Simulation summary

ωB97M-V/SMD//B3LYP-D4 predicts that the first activated complex in the rupture of the Si–N linkage of Si(NH$_{2}$)$_{3}$-NHSiH$_{3}$ (cluster representing silicon nitride) by H2O with the participation of H$_{2}$SO$_{4}$ in the aqueous phase (3 further explicit waters, etchant at 1 mol/L, its parts already together, associative path; at this point: Si-O forms) has a Wiberg bond index of the Si–N bond to the leaving group of 0.86, an IAO charge on the central Si atom of 1.77 e, a leaving-nitrogen IAO charge of -1.20 e and a Wiberg bond index of the forming Si–O bond of 0.12.
r2SCAN-D4//ωB97X-D3(BJ) gives the gas-phase dissociative ionization e⁻ + CH2SiMe3 → CH3Si(CH)(CH3)2⁺ (rearranged) + H + 2 e⁻ (parent molecule: trimethylsilylmethyl radical) (remark: not checked against measurements) a 0 K thermochemical limit for the reaction of 10.07 eV.
RPBE//rev-vdW-DF2 gives the reaction Ni(acac)* + O* → Ni* + CH3C(O)2CHC(CH3)O* on Ni(111) (acac: acetylacetonate) (remark: only an estimate, as no saddle converged) an E$_{a}$ relative to separately adsorbed reactants of 2.62 eV.
ωB97X-D3(BJ) gives gaseous GaCl2(NH3)⁺ (singlet, cation of: amminedichlorogallium) an energy of zero-point vibrations of 1.149 eV and a max. harmonic vib. freq. of 3539 cm-1.
LAK predicts that Ni2CuSb [Fm-3m] (r2SCAN structure) (remark: the lattice has imaginary phonons at 295 K in one or more functionals) has an average Fermi velocity of 7.08 ×10⁵ m/s.
r2SCAN predicts that an O atom (bonded to 1 Ga and 3 Zn; 3.23 Å from the defect) at interstitial H (charge -1; as a hydroxyl; nearest metals Ga at 2.5 Å, Ga at 2.6 Å, Zn at 2.6 Å, Ga at 2.8 Å and Zn at 2.9 Å) in amorphous InGaZnO4 (cooled at 270 K/ps) (remark: not checked against measurements; a learned potential made the glass; it may ionize in a larger cell; metals trap two of the electrons, and in HSE06 such forms are almost never as stable as charge +1; without the cell's charged background, about 0.2 eV higher per unit of positive charge; with the core hole its sign may differ) has an initial-state O 1s core-level binding energy shift relative to the O average in the defect-free film of 0.12 eV and an initial-state O 1s core-level shift (CLS) from the same atom's binding energy in the pristine structure of -0.08 eV.
r2SCAN-D4//PBE0-D3(BJ) gives the gas-phase reaction GaBr3(NH3) → GaBr3 + NH3 (remark: this method missed its lab check) a bond-breaking enthalpy at 298 K of 120.0 kJ mol⁻¹.
PBEsol gives the non-close-packed step running along [11$\bar{2}$] on the (111) surface of CoSi$_{2}$ (fluorite structure, unreconstructed, full Si-Co-Si trilayer termination, stoichiometric single-layer step on vicinal (132), terrace width 7.5 Å, second most stable edge in PBEsol at midpoint chemical potentials, lowest-coordinated edge atom 5-fold Si) (remark: the same calculation in r2SCAN+rVV10 missed its lab check) a formation energy per step-edge period of 1861 meV and a ledge energy per unit length of 285.9 meV/Å.
LC-ωPBE-D3(BJ)/SMD//B3LYP-D4 with no outer waters and a literature proton hydration energy predicts that the loss of H⁺ and 2 H$_{2}$O from [AlF$_{3}$(H$_{2}$O)$_{3}$] to form [AlF$_{3}$(OH)]⁻ in water (remark: the same calculation in ωB97M-V/SMD missed its lab check; the method's mean absolute error on like measurements is 4.1 log units) has an ionisation constant pKa at 25 °C of 0.6.
r2SCAN predicts that the (P$_{N}$–F$_{N}$) defect complex in hexagonal GaN (lowest formation energy configuration for each q) (remark: not checked against measurements) has a lowest eigenvalue of the elastic dipole tensor in charge state +2, with the Fermi level at the VBM (positive for lattice expansion) of 20.1 eV, an elastic dipole tensor, middle principal component, q = +2, E$_{F}$ at VBM, positive if the defect expands the lattice of 27.8 eV and a largest principal value of the elastic dipole tensor in charge state +2 with the Fermi level at the VBM (positive for lattice expansion) of 29.8 eV.
r2SCAN+rVV10//rev-vdW-DF2 gives Ni(CH$_{2}$CHCH)_ads → Ni_ads + CH$_{2}$CHCH_ads on Ni/Si-terminated NiSi(111) (remark: this method puts whole depositions too far uphill) a reaction energy relative to isolated adsorbed species, without coadsorbate interactions of -0.13 eV.
LAK on r2SCAN geometries predicts that an O atom (bonded to 2 In and 2 Zn; 3.16 Å from the defect) at an O vacancy (charge +2; the missing O was bonded to 1 In and 3 Zn; nearest metals Zn at 2.3 Å, Zn at 2.3 Å, Zn at 2.5 Å, In at 2.5 Å and Zn at 3.0 Å) in indium zinc oxide (amorphous, 1 In per 1 Zn) (remark: such values missed their lab check; a learned potential made the glass) has a C_Q (e²qQ/h) of ¹⁷O of 2.82 MHz.
r2SCAN+rVV10 predicts that monoclinic Hf$_{0.5}$Zr$_{0.5}$O$_{2}$, space group P21/c, doped with gallium (18.8% of cation sites) and containing 4.69% compensating oxygen vacancies (fully relaxed, single Hf$_{13}$Zr$_{13}$Ga$_{6}$O$_{61}$ SQS) (remark: the cell is held, and may deform if free) has a direction-averaged clamped-strain static permittivity of 20.4, a lowest principal clamped static permittivity ε^S of 17.7, an intermediate principal component of the static permittivity tensor (clamped) of 18.6 and a maximum principal static dielectric constant, strain-clamped of 24.9.
r2SCAN predicts that wurtzite AlN ((0001) film at +3% biaxial strain, uniform polarization reversal through the layered hexagonal structure) (remark: the same calculation in r2SCAN+rVV10 missed its lab check; real films switch at far lower fields) has an intrinsic coercive field from the maximum slope of the switching path, forward of 25.5 MV/cm and an intrinsic coercive field for backward switching, from the steepest slope of the energy path of 25.6 MV/cm.
rev-vdW-DF2 predicts that CH$_{2}$CH(ads) → CH$_{2}$C(ads) + H(ads) on the Ru(0001) surface (remark: this method missed its lab check) has a reaction barrier measured from the adsorbed reactant of 0.10 eV.
optB88-vdW//rev-vdW-DF2 gives the reaction SiCl2I* → SiClI* + Cl* on Ru/Si-terminated CsCl-type RuSi(110) (remark: the same calculation in rev-vdW-DF2 missed its lab check; the saddle has no imaginary mode on a rigid slab) a reaction barrier measured from the adsorbed reactant of 0.85 eV.